Computed values

formula & symmetry & functional & remark & magnetic moment [μB/atom] \\
\hline
Mg$_{6}$AlO$_{8}$ & Fm$\bar{3}$m & r2SCAN+rVV10 & the magnetic order is undecided & 0.1 \\